Relaxed structures from a DFT study of Al on Zr's site next to C on O's site in ZrO2 (P21/c); at a 3-fold site of O

They can include metastable forms, forms that only their symmetry keeps from distorting, and reference structures, such as a clean host or a free molecule. Many lattices were held, and may come from another functional. Learned potentials proposed many of the starting structures, and made any amorphous part.

A supercell with the defect (1 Al, 1 C, 47 O and 23 Zr atoms, charge +2, net moment 1 μB), relaxed in r2SCAN:
72
Lattice="-6.0151 5.2249 5.2704 -6.0151 -5.2249 5.2704 3.43 0 10.5114" pbc="T T T"
C -2.766 -0.722 3.415
Al -1.023 -0.013 3.846
Zr -4.755 2.508 4.237
O -3.149 -1.624 4.329
O -0.98 1.276 5.124
O -0.624 -1.216 5.302
O -5.811 -1.298 5.394
O -5.757 3.914 5.383
O -3.855 1.615 5.919
O -3.886 -3.471 6.008
Zr -2.162 -2.37 6.335
Zr -2.171 2.794 6.324
Zr -5.104 0.192 6.769
Zr 0.058 0.231 6.796
O -3.397 -0.923 7.075
O -6.632 -3.905 7.842
O -6.676 1.343 7.792
O -1.528 1.348 7.752
O -6.205 -1.327 8.017
O -1.049 -1.337 7.98
O -6.185 3.949 8.003
O -4.31 0.937 8.619
O -4.328 -4.336 8.689
O -9.53 0.871 8.716
O 0.793 0.91 8.699
Zr -7.793 -0.207 8.997
Zr -2.621 -0.205 8.95
Zr 2.472 -0.226 8.992
Zr -5.482 -2.755 9.427
Zr -5.519 2.397 9.404
O -8.939 -1.839 9.631
O -3.81 -1.669 9.741
O -3.812 3.531 9.75
O -7.114 1.315 10.386
O -1.971 1.263 10.408
O -1.491 -1.279 10.617
O -6.659 -1.247 10.638
O -4.745 -3.492 11.34
O -4.745 1.699 11.286
O 0.389 1.619 11.438
Zr -3.074 -2.392 11.638
Zr -3.054 2.833 11.627
Zr -5.972 0.238 12.045
Zr -0.885 0.152 11.976
Zr -11.059 0.238 12.051
O -9.382 -0.924 12.317
O -4.267 -0.876 12.376
O -4.3 4.274 12.401
O 0.614 -1.205 12.624
O -2.43 -3.906 13.035
O -7.544 1.364 13.018
O -2.169 1.325 13.13
O -1.989 -1.367 13.277
O -7.051 -1.343 13.288
O -1.961 3.898 13.273
O -5.164 0.961 13.923
Zr -8.621 -0.222 14.26
Zr -3.528 -0.245 14.287
Zr -1.381 -2.901 14.649
Zr -6.42 -2.821 14.696
Zr -6.408 2.391 14.688
O -4.709 -1.745 15.034
O -4.752 3.602 15.143
O -2.855 -4.002 15.704
O -7.963 1.266 15.664
O -2.859 1.282 15.695
O -7.494 -1.291 15.925
O -5.614 1.666 16.561
Zr -3.935 -2.415 16.943
Zr -3.919 2.776 16.921
Zr -6.836 0.21 17.314
O -5.116 -0.895 17.617

A supercell with the defect (1 Al, 1 C, 47 O and 23 Zr atoms, charge +2, net moment 1 μB), relaxed in HSE06:
72
Lattice="-6.0151 5.2249 5.2704 -6.0151 -5.2249 5.2704 3.43 0 10.5114" pbc="T T T"
C -2.762 -0.736 3.407
Al -1.026 -0.015 3.844
Zr -4.764 2.52 4.246
O -3.157 -1.618 4.327
O -0.968 1.279 5.12
O -0.631 -1.222 5.315
O -5.822 -1.295 5.399
O -5.769 3.914 5.388
O -3.853 1.609 5.905
O -3.876 -3.482 5.992
Zr -2.163 -2.372 6.337
Zr -2.181 2.801 6.324
Zr -5.097 0.195 6.771
Zr 0.062 0.236 6.797
O -3.405 -0.937 7.088
O -1.518 1.348 7.745
O -6.622 -3.9 7.836
O -6.665 1.342 7.788
O -6.216 -1.325 8.023
O -1.061 -1.334 7.987
O -6.179 3.948 8.004
O -4.298 0.954 8.601
O -4.318 -4.317 8.672
O -9.521 0.884 8.695
O 0.8 0.926 8.682
Zr -2.625 -0.205 8.948
Zr -7.796 -0.208 8.996
Zr 2.464 -0.223 8.989
Zr -5.48 -2.755 9.431
Zr -5.512 2.395 9.406
O -8.959 -1.811 9.66
O -3.823 -1.649 9.76
O -3.821 3.547 9.768
O -7.101 1.316 10.384
O -1.958 1.263 10.404
O -1.5 -1.28 10.625
O -6.672 -1.249 10.646
O -4.733 -3.507 11.323
O -4.73 1.682 11.269
O 0.4 1.605 11.421
Zr -3.078 -2.389 11.639
Zr -3.058 2.839 11.624
Zr -5.965 0.239 12.049
Zr -0.879 0.152 11.976
Zr -11.058 0.242 12.057
O -9.392 -0.931 12.336
O -4.278 -0.893 12.396
O -4.31 4.264 12.417
O 0.611 -1.213 12.626
O -2.417 -3.904 13.03
O -7.529 1.366 13.012
O -2.143 1.33 13.132
O -2.001 -1.366 13.281
O -7.065 -1.341 13.298
O -1.976 3.903 13.278
O -5.153 0.974 13.907
Zr -8.627 -0.222 14.258
Zr -3.531 -0.249 14.287
Zr -1.374 -2.904 14.649
Zr -6.419 -2.821 14.698
Zr -6.402 2.39 14.689
O -4.72 -1.73 15.049
O -4.755 3.608 15.151
O -2.841 -4 15.697
O -7.949 1.267 15.657
O -2.853 1.287 15.693
O -7.505 -1.293 15.931
O -5.604 1.652 16.544
Zr -3.939 -2.41 16.939
Zr -3.92 2.769 16.917
Zr -6.833 0.212 17.313
O -5.127 -0.912 17.636

A supercell with the defect (1 Al, 1 C, 47 O and 23 Zr atoms, charge +2, net moment 1 μB), relaxed in PBEsol:
72
Lattice="-6.0151 5.2249 5.2704 -6.0151 -5.2249 5.2704 3.43 0 10.5114" pbc="T T T"
C -2.758 -0.74 3.403
Al -1.016 -0.014 3.844
Zr -4.76 2.508 4.243
O -3.157 -1.622 4.323
O -0.978 1.284 5.132
O -0.621 -1.22 5.313
O -5.812 -1.296 5.393
O -5.76 3.917 5.382
O -3.858 1.626 5.928
O -3.881 -3.471 6.002
Zr -2.155 -2.366 6.338
Zr -2.169 2.806 6.328
Zr -5.105 0.199 6.769
Zr 0.059 0.24 6.799
O -3.399 -0.923 7.073
O -6.623 -3.894 7.835
O -6.675 1.34 7.792
O -1.525 1.349 7.755
O -6.208 -1.325 8.018
O -1.05 -1.339 7.982
O -6.178 3.938 7.994
O -4.308 0.933 8.619
O -4.33 -4.341 8.692
O -9.527 0.876 8.71
O 0.797 0.911 8.697
Zr -2.617 -0.213 8.947
Zr -7.792 -0.213 8.997
Zr 2.473 -0.233 8.992
Zr -5.481 -2.758 9.428
Zr -5.517 2.387 9.404
O -8.948 -1.827 9.646
O -3.81 -1.671 9.742
O -3.814 3.53 9.752
O -7.113 1.315 10.387
O -1.975 1.263 10.406
O -1.492 -1.277 10.615
O -6.66 -1.244 10.638
O -4.741 -3.491 11.339
O -4.743 1.699 11.285
O 0.39 1.619 11.427
Zr -3.071 -2.384 11.637
Zr -3.053 2.841 11.628
Zr -5.975 0.245 12.045
Zr -0.895 0.165 11.972
Zr -11.055 0.247 12.05
O -9.38 -0.918 12.324
O -4.27 -0.877 12.378
O -4.302 4.276 12.403
O 0.607 -1.204 12.615
O -2.429 -3.905 13.032
O -7.542 1.367 13.02
O -2.177 1.334 13.129
O -1.99 -1.365 13.276
O -7.053 -1.346 13.29
O -1.963 3.9 13.274
O -5.165 0.957 13.923
Zr -3.529 -0.252 14.285
Zr -8.618 -0.231 14.263
Zr -1.387 -2.908 14.646
Zr -6.424 -2.829 14.699
Zr -6.409 2.383 14.69
O -4.713 -1.743 15.036
O -4.748 3.592 15.139
O -2.853 -4.004 15.703
O -7.959 1.265 15.664
O -2.857 1.281 15.696
O -7.497 -1.291 15.926
O -5.609 1.664 16.559
Zr -3.932 -2.406 16.94
Zr -3.912 2.778 16.919
Zr -6.837 0.216 17.315
O -5.123 -0.901 17.623

A supercell with the defect (1 Al, 1 C, 47 O and 23 Zr atoms, charge +2, net moment 1 μB), relaxed in RPBE:
72
Lattice="-6.0151 5.2249 5.2704 -6.0151 -5.2249 5.2704 3.43 0 10.5114" pbc="T T T"
C -2.774 -0.706 3.41
Al -1.022 -0.014 3.841
Zr -4.743 2.495 4.23
O -3.159 -1.605 4.331
O -0.995 1.276 5.131
O -0.614 -1.219 5.304
O -5.804 -1.297 5.394
O -5.739 3.913 5.375
O -3.854 1.616 5.927
O -3.894 -3.458 6.027
Zr -2.157 -2.365 6.341
Zr -2.167 2.794 6.323
Zr -5.107 0.193 6.77
Zr 0.058 0.235 6.796
O -3.392 -0.914 7.067
O -6.644 -3.899 7.835
O -6.686 1.341 7.794
O -1.537 1.349 7.756
O -6.196 -1.328 8.016
O -1.037 -1.341 7.978
O -6.18 3.938 7.99
O -4.317 0.924 8.636
O -4.35 -4.362 8.713
O -9.54 0.859 8.739
O 0.783 0.892 8.719
Zr -7.794 -0.211 8.998
Zr -2.617 -0.209 8.952
Zr 2.479 -0.233 8.989
Zr -5.487 -2.758 9.427
Zr -5.522 2.392 9.403
O -8.918 -1.874 9.598
O -3.799 -1.691 9.721
O -3.802 3.513 9.729
O -7.129 1.314 10.388
O -1.985 1.263 10.411
O -1.481 -1.275 10.614
O -6.651 -1.243 10.634
O -4.756 1.713 11.302
O -4.759 -3.472 11.363
O 0.38 1.634 11.458
Zr -3.072 -2.386 11.639
Zr -3.05 2.833 11.626
Zr -11.059 0.24 12.047
Zr -5.978 0.242 12.044
Zr -0.888 0.162 11.98
O -9.372 -0.911 12.293
O -4.256 -0.854 12.354
O -4.29 4.286 12.383
O 0.618 -1.192 12.614
O -2.441 -3.905 13.036
O -7.559 1.366 13.024
O -2.185 1.326 13.133
O -1.984 -1.368 13.277
O -7.041 -1.346 13.283
O -1.947 3.893 13.266
O -5.173 0.951 13.938
Zr -8.62 -0.228 14.259
Zr -3.528 -0.247 14.287
Zr -1.389 -2.903 14.653
Zr -6.423 -2.825 14.694
Zr -6.412 2.387 14.69
O -4.702 -1.758 15.014
O -4.742 3.588 15.128
O -2.867 -4.007 15.706
O -7.976 1.264 15.667
O -2.864 1.278 15.696
O -7.485 -1.288 15.92
O -5.621 1.677 16.577
Zr -3.936 -2.41 16.945
Zr -3.911 2.779 16.917
Zr -6.841 0.214 17.313
O -5.108 -0.876 17.597
